Computed values

Formula  Space group  System  Functional  Static permittivity
HfSnO4  P2_1/c, monoclinic  under uniaxial strain of +3% in the [001] direction, other dimensions fixed  PBEsol  20.0